Simulation summary

Calculations on the (001) face of ZrMo₂O₈ (C2/c) (O termination above O and O) with DFT (r2SCAN) yield an outward relaxation of surface O atoms relative to the slab center of 0.06 Å.